First-principles data

| formula | system | method | remark | result |
|---|---|---|---|---|
| initially bare W(110), after adding 14.2 F per nm² | one impact of a neutral 15 eV Ar atom, incident along the normal, aimed at a point 0.1 Å from the middle of the widest gap between the top atoms, on a line that passes 1.92 Å from F 1.6 Å above the top and 1.74 Å from F 1.2 Å above the top, slab at 0 K | r²SCAN molecular dynamics | not checked against measurements; one trajectory, not a mean | final translational energy E$_{f}$ of scattered Ar 5.17 eV; kinetic energy of reflected argon normalised to its impact energy (E/E$_{0}$) 34.4 %; polar exit angle θ$_{f}$ of scattered Ar, measured from the normal 11 °; angle through which the reflected Ar projectile is deflected from its original direction 169 ° |
| chlorine-terminated germanium (100) in the 2×1 reconstruction (one Cl at each end of every dimer) | one impact of a neutral 25 eV Ar atom, along the normal, straight-in line passing 0.71 Å from Ge (z = −2.6 Å) and 1.29 Å from Ge (z = −4.0 Å), z from the top, slab at 0 K | r²SCAN molecular dynamics | not checked against measurements; one trajectory, not a mean | final translational energy E$_{f}$ of scattered Ar 3.25 eV; kinetic energy of reflected argon normalised to its impact energy (E/E$_{0}$) 13.0 %; polar exit angle θ$_{f}$ of scattered Ar, measured from the normal 10 °; angle through which the reflected Ar projectile is deflected from its original direction 170 ° |
| uncovered TiN(100) substrate | one impact of a neutral 35 eV Ar atom, incident along the normal, aimed at a point 0.1 Å from the middle of the widest gap between the top atoms, trajectory axis 1.40 Å from a surface-top N and 1.58 Å from another surface-top N, slab temperature 0 K | PBEsol molecular dynamics | not checked against measurements; one trajectory, not a mean | final translational energy E$_{f}$ of scattered Ar 7.28 eV; kinetic energy of reflected argon normalised to its impact energy (E/E$_{0}$) 20.8 % |
| surface-fluorinated monoclinic HfO$_{2}$($\bar{1}$11) (F areal density 18.3 nm⁻²) | one impact of a neutral 75 eV Ar atom, normal incidence (polar angle 0°), impact parameter 0.1 Å to the highest atom (F), 0.08 Å to F 1.8 Å above the top and 0.69 Å to Hf at the top, slab temperature 0 K | PBEsol molecular dynamics | not checked against measurements; one trajectory, not a mean | final translational energy E$_{f}$ of scattered Ar 0.53 eV; kinetic energy of reflected argon normalised to its impact energy (E/E$_{0}$) 0.7 % |